Computed values

With HSE06, we obtain for BaSr2CaS4 (Cmmm) a computed E_gap of 3.24 eV.

With r2SCAN, we obtain for Ga2AlCu3O6 (C2/m) an electron effective mass of 0.54 mₑ.

Calculations on RbCsH2S2 (Pm) ((100) biaxial strain, ε = +0.75%) with r2SCAN (remark: doubtful: the differences between the cells may be largely numerical noise or rounding; without LO-TO splitting) yield a highest optical phonon frequency at Γ of 2661 cm-1.

Calculations on GaGeAs (R-3m) with r2SCAN yield a ΔHf of -0.22 eV per atom.

With PET-OMAD-S (machine-learned potential), we obtain for Mg7CdO8 (Cmmm) a mean atomic volume of 9.9 Å³ per atom.

Calculations on CdCaNaSb (F-43m) with SCAN+rVV10 yield a mean atomic volume of 26.5 Å³ per atom.

Calculations on SnHfCd2O6 (R3) ((0001) biaxial strain, ε = +1.5%) with GLLB-SC yield a computed E_gap of 3.83 eV.

With r2SCAN, we obtain for InAgCl4 (I-4) (with the lattice vectors of NaInCl4) a computed E_gap of 2.51 eV.

Calculations on A15 IrMo3 ([111] axis strained uniaxially by +1%) with HSE06 yield a mean atomic volume of 15.1 Å³ per atom.

Calculations on In2AlGaP3As (Cm) with PET-OMat-S+D3(BJ) (machine-learned potential) yield a largest normal-mode wavenumber at the simulation cell's Brillouin-zone center of 402.7 cm-1 and a mixing enthalpy with respect to Cmm2 In2Ga2P3As and Cmm2 In2Al2P3As of 0.560 meV/atom.

Calculations on In3NaP2S2 (P-4m2) with PET-OMAD-S (machine-learned potential) yield a mean atomic volume of 26.1 Å³ per atom.

With mBEEF, we obtain for AlAgSeS (Cc) a mean atomic volume of 23.1 Å³ per atom.